We ran rev-vdW-DF2//r²SCAN+rVV10 on the etch step *TiF2 + *O + HF(g) + H2O(g) → *TiF2-F + *O-H + H2O(g) (HF splitting its H-F bond over TiF2 and O, with H2O as the proton's relay) on fluorinated rutile TiO2(110), with 5.2 terminal F and 5.2 bridging F per nm² (at a site where one Ti atom starts bonded to O at 1.86, O at 1.90, O at 1.90, O at 2.02, F at 1.97, F at 1.97 Å, 1.15 nm² cell) (remark: not checked against measurements; an adsorbed atom ends beneath the surface; other bonds change too; sensitive to the slab's thickness; the surface is metastable, as it has a lower form) and found that its reaction energy from the separated reactants to the separated products, at the best site found is -1.06 eV.
We ran rev-vdW-DF2 on AlF2I(ads) → AlFI(ads) + F(ads) on Al-terminated D023-ZrAl3(110) (remark: this method puts whole depositions too far uphill) and found that its ΔE of reaction with adsorbates at infinite separation is 0.25 eV.
When the reaction Al(N(CH3)2)(acac)* → Al(N(CH3)2)* + acac* on Al-terminated NiAl(100) (acac: acetylacetonate) is calculated with optB88-vdW//rev-vdW-DF2 (remark: this method puts whole depositions too far uphill), the ΔE of reaction with adsorbates at infinite separation is 0.08 eV.
We ran rev-vdW-DF2//r²SCAN+rVV10 on the etch step (*N)2(*NH)Si(OH) + H2O(g) → (*N)(*NH)Si(OH)2 + *NH (H2O breaking the Si-N back bond (to *N), with a neighbouring group of the surface as the proton's relay) on a-Si3N4 surface model with 4.3 NH2 sites and 4.3 NH sites per nm² (at the Si atom initially bonded to one O (1.64 Å) and three N (1.71, 1.79, 1.86 Å), 1.86 Å bond cleaved, 1.16 nm² surface cell) (remark: not checked against measurements; its edge-sharing tetrahedra may be unusually reactive; one patch of a glass that a learned potential made; one site of one small amorphous model; the surface is metastable, as it has a lower form) and found that its reaction energy from separated reactants to product is -1.64 eV.
When the reaction WOCl4* + Si* → WOCl3* + SiCl* on Si-terminated tetragonal WSi2(112) precovered with 12.1 O per nm² (supercell area of 1.24 nm²) is calculated with RPBE//rev-vdW-DF2 (remark: this method puts whole depositions too far uphill; the surface itself rearranges; it may split as it lands; the layer rearranges into a higher form than its reference, and a lower one may exist; an adsorbed state may be short-lived; may include a further rebuilding of the surface), the ΔE of reaction with adsorbates at infinite separation is 1.53 eV.
We ran optB88-vdW//rev-vdW-DF2 on H2O(ads) → OH(ads) + H(ads) on Al/Cu-terminated η2-CuAl(001) in the b < c < a axis setting (remark: not checked against measurements) and found that its ΔE of reaction with adsorbates at infinite separation is -1.07 eV.
When the elementary step CH2OH* → HCHO* + H* on the Al/Cu-terminated θ-CuAl2(101) surface is calculated with r²SCAN+rVV10//rev-vdW-DF2 (remark: not checked against measurements), the ΔE of reaction with adsorbates at infinite separation is -0.61 eV.
When the reaction O3* → O2* + O* on Ru(10-15) precovered with 2.2 tmm per nm² (1.35 nm² cell, tmm: trimethylenemethane) is calculated with rev-vdW-DF2 (remark: not checked against measurements; an adsorbed state may be short-lived; it may split as it lands; the layer rearranges into a lower form than its reference; the layer has a lower arrangement that the search missed; the search may have missed a lower arrangement of the layer), the ΔE of reaction with adsorbates at infinite separation is -3.34 eV.
When the reaction RhCp(CO)2* → RhCp(CO)* + CO* on Rh(100) is calculated with optB88-vdW//rev-vdW-DF2 (remark: this method puts whole depositions too far uphill; an adsorbate's ring lies on the surface, and has nearly left its metal; a ligand is bound by another atom than usual), the ΔE of reaction with adsorbates at infinite separation is -0.39 eV.
When the reaction C2H5* → C2H4* + H* on Al-terminated Al3Ta(110) precovered with 4.3 C2H5 per nm² (1.4 nm² cell) is calculated with r²SCAN+rVV10//rev-vdW-DF2 (remark: not checked against measurements), the ΔE of reaction with adsorbates at infinite separation is 0.39 eV.
When the reaction Hf(cyclo[CCHCHCHCH])(NH)* → Hf(cyclo[CCHCHCHCH])* + NH* on Hf/N-terminated HfN(100) is calculated with optB88-vdW//rev-vdW-DF2 (remark: this method puts whole depositions too far uphill), the ΔE of reaction with adsorbates at infinite separation is 1.99 eV.
When the reaction SiH3Cl* → SiH3* + Cl* on Si-terminated IrSi(011) (axes b < a < c) precovered with 2.5 CH2CHCH2 per nm² (supercell area of 1.57 nm²) is calculated with optB88-vdW//rev-vdW-DF2 (remark: not checked against measurements), the ΔE of reaction with adsorbates at infinite separation is -1.46 eV.